According to WC, a neutral As-on-Ga antisite (site 4 of 4) in ordered GaP0.125As0.875 (Cmm2) (32-atom cell, from the pure elements) (remark: doubtful: it includes the strain energy of another functional's geometry) has a formation energy E_f of 2.11 eV.
At the DFT (r2SCAN) level, a neutral missing S atom (next to 4 Cd and 2 Sn) in Cd7S2Se6Sn (P1) (32-atom cell, from the pure elements) shows a formation energy E_f of 2.43 eV.